Computed values

Compound, Symmetry, System, Method, Remark, Result
O2S, Cc, -, r2SCAN0, -, theoretical smallest direct gap 5.675 eV
CoGaLuO4, Cm, at a pressure of 3 GPa, r2SCAN+rVV10, -, magnetic moment 0.00 μB/atom
Cl6GdIn, C2/c, -, r2SCAN+D3(BJ), doubtful, hole mass (harmonic mean over directions) 1.435 m_e
Co5Ni2RhRu2, R-3m, -, r2SCAN-L, -, magnetic moment 1.54 μB/atom
B4SrV, P6/mmm, constrained to the SrTiB4 lattice, TPSS, -, density of states within about 0.2 eV of the Fermi level 0.403 states/eV per atom
AgI5In4, R-3m, -, HSE, -, theoretical smallest direct gap 1.838 eV; hole mass (harmonic mean over directions) 0.323 m_e; elastic constant C11 16.43 GPa; elastic constant C12 18.35 GPa; elastic constant C13 14.42 GPa; elastic constant C33 23.84 GPa
Ga2SrZn, Cmcm, -, vdW-DF-C09, -, density of states within about 0.2 eV of the Fermi level 0.336 states/eV per atom
Br2INa, R-3m, -, PBEsol+D3, doubtful: it relaxed to a cell whose proportions differ from the given one's by over 8%, formation energy -1.31 eV/atom